At the SevenNet-0 (machine-learned potential) level, trigonal copper zinc oxide CuZnO₂ in P3m1 shows a minimum optical phonon frequency ω_min at the Γ point (imaginary modes negative) of 68.80 1/cm.

At the SevenNet-l3i5 (machine-learned potential) level, monoclinic lead scandium tantalum sulfide Pb₂ScTaS₆ in C2/m shows a minimum optical phonon frequency ω_min at the Γ point (imaginary modes negative) of -29.81 1/cm.

According to MACE-MPA-0 (machine-learned potential), hexagonal Na (elemental sodium) in P6₃/mmc has a minimum optical phonon frequency ω_min at the Γ point (imaginary modes negative) of 55.59 1/cm.

According to GGA-PBEsol, zincblende SiGe (+3.38% shear strain between [110] and [001]) has a minimum optical phonon frequency ω_min at the Γ point (imaginary modes negative) of 400.3 1/cm.

According to PBE+D3(BJ), hexagonal InTe (indium(II) telluride) in P-6m2 (on the lattice of InSe) has a minimum optical phonon frequency ω_min at the Γ point (imaginary modes negative) of 17.72 1/cm.

According to EAM (force field), cubic W-Ni-Al compound WNi₂Al in Fm-3m (at 12 GPa) has a minimum optical phonon frequency ω_min at the Γ point (imaginary modes negative) of 212.0 1/cm.

At the PET-OMat-S (machine-learned potential) level, Li12TeMoN8 in P-4m2 shows a minimum optical phonon frequency ω_min at the Γ point (imaginary modes negative) of 158.4 1/cm.

At the GGA-PBE level, tr3-calcium disilicide (+2.4% biaxial strain in the (0001) plane, other dimensions held) shows a minimum optical phonon frequency ω_min at the Γ point (imaginary modes negative) of 154.2 1/cm.